r²SCAN gives neutral antisite W on the Al sublattice in cubic AlWTi$_2$ (Fm$\bar{3}$m, No. 225) (32-atom simulation cell, with respect to the elemental phases) a formation energy of 1.58 eV.
PBEsol gives a neutral Y vacancy in YPdAs (P31m) (27-atom cell, from the pure elements) a formation energy of 3.88 eV.